PBEsol+D3(BJ) gives GaGePb (R3̄m, No. 166) a density of states within about 0.2 eV of the Fermi level of 0.333 states/eV per atom.
hybrid DFT (HSE06) predicts that TiWSi₃C₅ (P3m1, No. 156) (-0.8% uniaxial strain along [11-20]) has a calculated band gap of 0.00 eV.
vdW-DF2 predicts that W₅Nb₃ (Im3̄m, No. 229) has a calculated band gap of 0.00 eV.
DFT (LDA) predicts that ZrNiGe2 (P4/nmm) has a formation energy of -0.68 eV/atom.
WC predicts that Al₃Ga₂InSb₆ (P3m1, No. 156) has a calculated band gap of 0.00 eV.
DFT (PBEsol) predicts that TiTa2Pt (Ama2) has a lowest optical phonon at the zone centre (negative if imaginary) of 94.87 cm⁻¹, an electron-phonon coupling constant λ of 0.325 and an electrons' mean free path at 300 K of 5.502 nm.
optB86b-vdW predicts that CdRh₅ (P4/mmm, No. 123) (-1.2% uniaxial strain along [110]) has a density of states within about 0.2 eV of the Fermi level of 1.317 states/eV per atom.
PET-MAD-S 1.6 (machine-learned potential) predicts that TiHf₂Sc₆Mg₃ (Cmmm, No. 65) has a shear modulus (Hill average) of 26.75 GPa, a Young's modulus (Hill average) of 69.00 GPa, a highest zone-centre vibration of the computed cell of 224.1 cm⁻¹, an energy of mixing from MgSc2Hf and MgSc2Ti in the P4/mmm structure of 5.604 meV/atom, a Poisson's ratio (Hill average) of 0.290 and a longitudinal speed of sound in a polycrystal of 4.500 km/s.